First-principles data

| Crystal | Symmetry | Case | Theory | Remark | Result |
|---|---|---|---|---|---|
| YLa3 | - | (0001) surface slab, thickness ≈ 9 Å | DFT (PBE) | - | density of states within about 0.2 eV of the Fermi level 2.486 states/eV per atom |
| monoclinic NbVTaTe6 | Cm, #8 | - | r2SCAN+rVV10 | doubtful: it includes the strain energy of another functional's geometry | energy of formation -0.44 eV/atom |
| triclinic ZnMnO2 | P1, #1 | neutral missing O atom (site 3 of 4), 32-atom simulation cell | DFT (PBE) | - | mean outward shift of the defect site's first shell of neighbours -0.201 Å; largest shift of a host atom 0.246 Å |
| SnGe2O6 | C2 | - | rigid-ion Morse (force field) | - | bulk modulus 9 GPa |